Simulation summary

Compound; Space group; System; Method; Lattice constant c [Å]; Density [g/cm³]; Mean distance to the nearest neighbour [Å]; Shortest distance from Se to its first shell of neighbours [Å]; Longest distance from Se to its first shell of neighbours [Å]; Strain normal to the (100) plane [%]
SnCd2Se3; I4/mmm; +2.4% isotropic strain within the (100) plane; DFT (PBE); 17.86; 6.254; 2.905; 2.888; 3.024; -2.087